[DFT-PBEsol] ordered Hf0.5Zr0.5Ni2 (space group F-43m, No. 216), neutral Ni antisite on the Zr site, 24-atom cell, chemical potentials of the pure elements: formation energy = -0.17 eV
[DFT (r2SCAN)] Mg5N8Ta3 (space group R-3m, No. 166), neutral Mg antisite on the Ta site, 32-atom cell, chemical potentials of the pure elements: formation energy = 2.47 eV
[DFT-PBEsol] NiP2Si (space group P-4m2, No. 115), neutral vacant Ni site, 32-atom cell, chemical potentials of the pure elements: formation energy = 2.08 eV
[DFT (LDA)] CdPb4STe4 (space group P-1, No. 2), neutral Cd interstitial, 30-atom cell, chemical potentials of the pure elements (remark: doubtful: it includes the strain energy of another functional's geometry): formation energy = 1.33 eV
[hybrid DFT (HSE06)] Au9Mg2Mn (space group P4/mmm, No. 123), neutral Mg antisite on the Au site (site 1 of 4), 24-atom cell, chemical potentials of the pure elements (remark: doubtful: it includes the strain energy of another functional's geometry): formation energy = -0.57 eV
[r2SCAN+SOC] LaN3TaZr (space group P2_1/m, No. 11), neutral vacant La site, 24-atom cell, chemical potentials of the pure elements (remark: doubtful: it includes the strain energy of another functional's geometry): formation energy = 3.61 eV
[PET-OMat-S (machine-learned potential)] Ge3Sc (space group Cmcm, No. 63), neutral vacant Ge site (site 2 of 3), Ge-rich limit, 32-atom supercell: formation energy = 0.94 eV
[DFT-PBEsol] MnPd8 (space group I4/mmm, No. 139), neutral Mn antisite on the Pd site (next to 2 Mn and 10 Pd), Mn-rich limit, 27-atom supercell: formation energy = -0.59 eV